DFT results

With HSE06, we obtain for missing O atom with 2 H atoms added, near the boundary of amorphous Hf₀.₅Zr₀.₅O₂ on amorphous SiO₂ (1.2 angstroms inside the Hf₀.₅Zr₀.₅O₂ (amorphous) from interface 1) (remark: one site in one model; a nearby site is lower; a lower state of another sort isn't counted; a lower structure may be missing; not checked against measurements) an E_bind (>0 if bound) with respect to 2 separate H_i at 4.5 Å inside a-Hf₀.₅Zr₀.₅O₂, EF at the a-Hf₀.₅Zr₀.₅O₂ mid-gap of -1.56 eV.